NbWSi$_{4}$ (space group #12), under biaxial strain of +2.25% in the (100) plane
functional: PBE
longest Si–X distance (X = first-shell neighbor): 2.763 angstrom
ε$_{⊥}$ (normal to the (100) plane): -0.833 %

NiCu (space group P-6m2)
functional: PBE
remark: doubtful
N(E) within ~0.2 eV of E$_{F}$: 0.870 states/eV per atom
spin polarization near E$_{F}$: -29.99 %